Simulation summary

MnRu₃ [#194] / r2SCAN / formation energy per atom -0.03 eV per atom